At the HSE06-D3(BJ)//r2SCAN+rVV10 level, the reaction O-H* + SiH2I2 → O-SiH2I* + HI at a full inhibitor layer of (dimethylamino)trimethylsilane (bound by SiMe3(NMe2) + H* → SiC3H9* + C2H7N; 2.8 per nm²), less one molecule per cell, on amorphous SiO<sub>2</sub> with 4.1×10¹⁴ OH/cm² (cell footprint 1.45 nm²) (remark: not checked against measurements; from a constrained structure, not a true saddle; one patch of a glass that a learned potential made; the slab has a lower form) shows a transition-state energy (relative to the separated reactants) of 0.24 eV, an activation barrier (from the adsorbed state) of 0.94 eV and a shift of the transition-state energy by the inhibitor (inhibited less uninhibited surface, each at its best site) of 0.15 eV.